Simulation summary

With r²SCAN, we obtain for Ru segregant at the coincidence interface between Ir(111) and β-Si₃N₄(0001) (Γ = 1/1.60 atoms/nm², 25:3 interface supercell, twisted by 30°, Si₃N₄ lattice strained 3.2% and 3.2%) (remark: not checked against measurements; an idealized interface, with no sites tried inside the Si3N4) a minimum segregation energy over all sites, relative to a substitutional site in bulk Ir (negative if bound) of -0.07 eV.
With r²SCAN, we obtain for Mg-doped Σ3 (111)[11̄0] symmetric tilt grain boundary of fcc Ir (solute in place of a boundary-plane Ir atom, 1 per 0.77 nm²) (remark: this method missed its lab check) a ΔE_seg (bulk Ir substitutional reference, negative = exothermic segregation) of -0.19 eV.
With r²SCAN, we obtain for chromium at the coincidence-lattice interface of iridium (111) with the oxygen-terminated (0001) face of α-quartz SiO₂ (on the most strongly compressed Ir site, 0.83 nm²/solute, 13:4 matched surface cells, rotated 13.9°, SiO₂ strained by -0.4%/-0.4%) (remark: not checked against measurements; an idealized interface, with no sites tried inside the SiO2; the partner has distorted) a ΔE_seg (bulk Ir substitutional reference, negative = exothermic segregation) of -0.47 eV.
With PBEsol, we obtain for ruthenium at the coincidence-lattice interface between the (111) face of Ir and the (0001) face of Ti (A = 1.02 nm² per solute, coincidence lattice of 16:13 surface meshes, azimuthal rotation 13.9°, Ti strained by 2.7% and 2.7%) (remark: not checked against measurements; an idealized interface, with no sites tried inside the Ti; the interface's composition is only metastable; a lower structure may exist) a minimum segregation energy over all sites, relative to a substitutional site in bulk Ir (negative if bound) of 0.04 eV.
With r²SCAN, we obtain for silicon at the coincidence interface joining Ir(111) to bcc Ta(110) (most open Ir site, substitutional, solute density 1 per 0.77 nm², matching ratio 6:5 surface cells, θ = 19.5°, Ta strain of 0.8% and -1.3%) (remark: not checked against measurements; an idealized interface, with no sites tried inside the Ta) a ΔE_seg (bulk Ir substitutional reference, negative = exothermic segregation) of 0.06 eV.
With PBEsol, we obtain for Ta at the Ir/α-Al₂O₃ coincidence phase boundary, (111) plane of Ir against the Al-terminated (0001) plane of α-Al₂O₃ (Γ = 1/0.77 atoms/nm², 3:1 interface supercell, twisted by 30°, Al₂O₃ lattice strained -1.1% and -1.1%) (remark: not checked against measurements; an idealized interface, with no sites tried inside the Al2O3; the cell's two interfaces act on each other across the thin layer) a minimum segregation energy over all sites, relative to a substitutional site in bulk Ir (negative if bound) of -0.49 eV.
With PBEsol, we obtain for molybdenum segregated at the Ir(111)∥N-terminated wz-AlN(0001̄) coincidence interface (Γ = 1/0.77 atoms/nm², 4:3 interface supercell, twisted by 30°, AlN lattice strained 1% and 1%) (remark: not checked against measurements; an idealized interface, with no sites tried inside the AlN) a minimum segregation energy over all sites, relative to a substitutional site in bulk Ir (negative if bound) of -0.02 eV.